DFT results

At the r²SCAN level, the (201) surface of Y3Ge2 (P4/mbm) shows a surface energy of 1.2 J/m².

According to r²SCAN, F40In7Mg8W(40-1) surface (C2) has a surface energy of 0.6 J/m².

At the r²SCAN level, Cu4Ge4Tb3(114) surface (Immm) shows a surface energy of 1.4 J/m².

According to r²SCAN, the (110) surface of MgZr8 (I4/mmm) has a surface energy of 1.4 J/m².

At the r2SCAN+rVV10 level, Hg7In32Se24Tc(-121) surface (P1) (remark: perhaps lowered by a distortion) shows a surface energy of 0.4 J/m².

According to r²SCAN, Pu2Sn(11-20) surface (P6_3/mmc) has a surface energy of 0.9 J/m².

At the r2SCAN+rVV10 level, the (101) surface of KGaTe2 (I-42d) shows a surface energy of 0.3 J/m².

According to r²SCAN, C3Ga2Zr5(10-11) surface (R-3m) has a surface energy of 2.0 J/m².

According to r²SCAN, KPt5(10-10) surface (P6/mmm) has a surface energy of 1.2 J/m².

According to r²SCAN, Te4Zr(110) surface (P4/mcc) has a surface energy of 0.1 J/m².

According to r²SCAN, the (10-11) surface of TbLu (P-6m2) has a surface energy of 1.1 J/m².

According to r2SCAN+rVV10, Se9Sn2Sr4(111) surface (Pbam) (remark: perhaps lowered by a distortion) has a surface energy of 0.6 J/m².

According to r2SCAN+rVV10, Ga3N20O56Sc(101) surface (I-4) (remark: may be polar) has a surface energy of 0.3 J/m².

At the r²SCAN level, the (110) surface of Ir2ZnAl (P4/mmm) shows a surface energy of 2.4 J/m².

According to r²SCAN, Ni15Si24Zn(10-11) surface (P3m1) (NM calculation) has a surface energy of 1.6 J/m².

According to r²SCAN, the (001) surface of Mn3Fe (Immm) has a surface energy of 2.1 J/m².

At the r²SCAN level, the (102) surface of NaAlSe2 (I-42d) shows a surface energy of 0.5 J/m².

At the r²SCAN level, the (100) surface of CaMg8Pd4 (I4/mmm) shows a surface energy of 1.0 J/m².

According to r²SCAN, Mg7PbS24Zn16(10-1) surface (Pm) has a surface energy of 0.5 J/m².

According to r²SCAN, FeP4Si4(101) surface (P1) (NM calculation) (remark: may be polar) has a surface energy of 1.4 J/m².

At the r²SCAN level, MoN(10-13) surface (P6_3/mmc) shows a surface energy of 2.2 J/m².

At the r²SCAN level, Ge3NbTa4(112) surface (I4/mcm) shows a surface energy of 2.0 J/m².

According to r2SCAN+rVV10, Gd3O7Ru(111) surface (Cmcm) has a surface energy of 1.6 J/m².

At the r²SCAN level, O48Pb15VZr16(10-1) surface (P1) (remark: perhaps lowered by a distortion) shows a surface energy of 0.9 J/m².